At the hybrid DFT (HSE06) level, Si-site Co (Co(Si)) in 4H-silicon carbide (4H polytype, charge -1, spin 2, on the hexagonal site of Si, about Cs symmetry, nucleus: C with 3 Si at 1.84 to 1.86 Å and 1 Co at 1.98 Å, 1.98 Å from the atom with the most spin, mean of 3 alike) (remark: the ground state is unsure) shows an A(¹³C) principal value (smallest in magnitude) of 4.44 MHz, a ¹³C hyperfine tensor eigenvalue with the second-largest absolute value of 4.93 MHz, a largest-magnitude principal value of the ¹³C hyperfine tensor of 16.9 MHz and a core-polarization correction to the ¹³C Fermi-contact hyperfine coupling of -4.57 MHz.